Calculated properties

Formula; Symmetry; Case; Theory; Remark; E_form [eV]
WMoSTe3; P3m1; neutral Te interstitial, 24-atom cell, from the pure elements; rVV10; -; 4.2
In4TeSeS2; P3m1, No. 156; neutral vacant Se site, 32-atom supercell, referenced to the pure elements; DFT (LDA); doubtful: it includes the strain energy of another functional's geometry; 2.5